formula  system  method  remark  result
amorphous Al2O3 slab with an areal density of 7.2 OH per nm²  etch step *Al + *OH + HCl(g) + H2O(g) → *Al-Cl + H2O(g) + H2O(g) (HCl turning OH into H2O, with H2O as the proton's relay), surface unit cell of 1.11 nm²  rev-vdW-DF2//r2SCAN+rVV10  not checked against measurements; a barrierless path may exist; a higher saddle may lie on the way; one patch of a glass that a learned potential made; other bonds change too; the saddle covers only a later part of the step; the saddle may be that of another motion; the surface is metastable, as it has a lower form  activation barrier from an intermediate 0.17 eV; ETS relative to the separated reactants -1.31 eV; effective activation energy Ea,eff (largest uphill climb from any state to a later one, desorption included) 1.08 eV
(101) surface of α-cristobalite SiO2 with a single-silanol density of 4.9 nm⁻²  etch step (*O)Si(OH)3 + H2O(g) → *OH + Si(OH)4(g) (H2O breaking the last Si-O back bond; once the site has reacted with 2 H2O), 1.63 nm² supercell  HSE06-D3(BJ)//r2SCAN+rVV10 with a CCSD(T) cluster correction  r2SCAN+rVV10 missed its lab check on barriers; a higher saddle may lie on the way  forward barrier from the adsorbed state 1.85 eV; ETS (relative to separated reactants) 1.12 eV; reverse barrier height measured from the adsorbed product state 1.37 eV
Si(001)-(2×1):H surface, apart from the reacting sites  reaction I* + H* → HI(g) (recombinative desorption) at the two atoms of one dimer (Ge-I and Ge-H), surface cell area 2.36 nm²  r2SCAN+rVV10  this method missed its lab check on barriers; a lower path may exist; a spin crossing wasn't calculated  activation energy barrier (Ea) 2.49 eV; backward barrier from an intermediate 0.28 eV; maximum uphill energy along the full pathway through desorption, from any state to any later one 2.53 eV
hydrogen-covered silicon (110) surface  reaction GeCl2(g) + H* → GeHCl2* (insertion in a surface bond) at a surface Si atom, surface cell area 1.25 nm²  ωB97M-V//r2SCAN+rVV10 with a CCSD(T) cluster correction  not checked against measurements  Ea (relative to the adsorbed state) 1.37 eV; TS energy vs. separated reactants 0.92 eV; activation energy of the reverse reaction 1.82 eV; overall activation energy, largest rise from any state to a later one 1.37 eV
amorphous HfO2 with 6.7 OH per 100 Å² of surface  reaction O-H* + Hf(NEtMe)4 → O-Hf(NEtMe)3* + HNEtMe (Hf(NEtMe)4 = tetrakis(ethylmethylamido)hafnium) at a full inhibitor layer of aniline (bound by aniline + OH* → C6H6N* + H2O; 4.2 per nm²), 1.19 nm² surface unit cell  HSE06-D3(BJ)//r2SCAN+rVV10  not checked against measurements; a surface atom is drawn up, over an unknown barrier; an unconfirmed saddle; crowded by its periodic images; one patch of a glass that a learned potential made  activation energy Ea referenced to the adsorbed state 2.46 eV
β-Si3N4(0001) terminated with 6.0 NH2 and 6.0 NH groups per nm²  reaction N-H* + N-SiH(NMe2)2* → (N)2SiH(NMe2)* + HNMe2 (later ligand exchange; following N-H* + SiH(NMe2)3 → N-SiH(NMe2)2* + HNMe2; the grafted Si is bonded to one NH of the surface), surface cell area 1.50 nm²  ωB97M-V//r2SCAN+rVV10 with a CCSD(T) cluster correction  r2SCAN+rVV10 missed its lab check on barriers; a lower path may exist; may be largely strain  activation energy barrier (Ea) 2.42 eV; backward barrier from an intermediate 1.37 eV; maximum uphill energy along the full pathway through desorption, from any state to any later one 2.42 eV
germanium (100)-(2×1) surface, dimer dangling bonds each saturated by one H  reaction Ge-H* + InMe3 → Ge-InMe2* + CH4 (ligand exchange on a hydrogen-ended surface), surface cell area 1.28 nm²  rev-vdW-DF2//r2SCAN+rVV10  not checked against measurements  Ea (relative to the adsorbed state) 0.78 eV; TS energy vs. separated reactants 0.31 eV; activation energy of the reverse reaction starting from the adsorbed products 1.90 eV; maximum uphill energy along the full pathway through desorption, from any state to any later one 0.78 eV